Calculated properties

| formula | space group | case | theory | work function [eV] |
|---|---|---|---|---|
| Si3C | Pmn21 | (100) surface, 8.4 Å film | DFT (r2SCAN) | 4.94 |